rhombohedral ordered Mg$_{0.5}$Cd$_{0.5}$S (R$\bar{3}$m, no. 166) was studied in GGA-PBE (remark: doubtful), where its hole mass (harmonic mean over directions) equals 0.778 m_e.

GaB2Al3N6 (P31m) was studied in DFT-LDA, where its hole mass (harmonic mean over directions) equals 0.713 m_e.

Within DFT-LDA, tetragonal ordered Hf$_{0.5}$Zr$_{0.25}$Ti$_{0.25}$O$_{2}$ (P$\bar{4}$2m, no. 111) (-0.5% (001) biaxial strain) (remark: doubtful) is found to have a hole mass (harmonic mean over directions) of 2.304 m_e.

Within optB88-vdW, trigonal zinc silicon nitride (ZnSiN$_{2}$) (P3m1, no. 156) is found to have a hole mass (harmonic mean over directions) of 0.614 m_e, a shear modulus (Hill average) of 91.50 GPa, a Young's modulus (Hill average) of 231.2 GPa, an elastic constant C11 of 290.5 GPa and an elastic constant C12 of 104.2 GPa.

21R-carborundum (R3m, no. 160) (uniaxial [0001] strain of +0.75%) was studied in GGA-PBEsol, where its hole mass (harmonic mean over directions) equals 0.706 m_e, its energy relative to the unstrained cell equals 0.945 meV/atom and its uniaxial stress, positive in tension equals 3.960 GPa. Experiment gives unstrained SiC (phase not stated) a hole mass of 1 m_e.

Within rev-vdW-DF2, orthorhombic stannous oxide (SnO) (Cmc2$_{1}$, no. 36) is found to have a hole mass (harmonic mean over directions) of 0.883 m_e.

trigonal Ba3 N2 O12 Si6 (P$\bar{3}$, no. 147) (uniaxial [1$\bar{1}$00] strain of +1%) was studied in r²SCAN (remark: doubtful), where its hole mass (harmonic mean over directions) equals 1.929 m_e.

Within WC, monoclinic Ba1 C2 Cl2 N2 Pb1 S2 (Pm, no. 6) (ε = -2.4% along [010], all other strain components zero) (remark: doubtful) is found to have a hole mass (harmonic mean over directions) of 0.861 m_e.

Within r²SCAN, rhombohedral ordered Cd$_{0.2}$Hg$_{0.2}$Zn$_{0.6}$S (R3m, no. 160) (+0.8% (0001) biaxial strain) is found to have a hole mass (harmonic mean over directions) of 0.429 m_e, an energy relative to the unstrained cell of 0.936 meV/atom and a mean in-plane stress, positive in tension of 0.945 GPa.

Within mBJ, monoclinic lithium metahafnate (Li$_{2}$HfO$_{3}$) (C2/c, no. 15) (remark: doubtful) is found to have a hole mass (harmonic mean over directions) of 1.797 m_e.

monoclinic ordered Hf$_{0.5}$Zr$_{0.5}$SSe (Cm, no. 8) (uniaxial [001] strain of +2.25%) was studied in GGA-PBE, where its hole mass (harmonic mean over directions) equals 0.316 m_e.

LiI (Fm-3m) was studied in DFT-LDA, where its hole mass (harmonic mean over directions) equals 0.709 m_e.

orthorhombic S6 Se1 Zn7 (Imm2, no. 44) (-1% (001) biaxial strain) was studied in DFT-LDA, where its hole mass (harmonic mean over directions) equals 0.410 m_e, its energy relative to the unstrained cell equals 1.072 meV/atom and its mean in-plane stress, positive in tension equals -0.938 GPa.

TiO2 (P3221) was studied in PBEsol+U (remark: doubtful), where its hole mass (harmonic mean over directions) equals 1.731 m_e. Experiment gives TiO2 (anatase, I41/amd) a hole mass of 0.8 m_e.

An isolated sheet of lead monoxide (PbO) was studied in r²SCAN, where its hole mass (harmonic mean over directions) equals 1.798 m_e.

rhombohedral Bi1 Ge1 Sb1 Te4 (R$\bar{3}$m, no. 166) (uniaxial [1$\bar{1}$00] strain of -1%) was studied in DFT-LDA, where its hole mass (harmonic mean over directions) equals 0.076 m_e.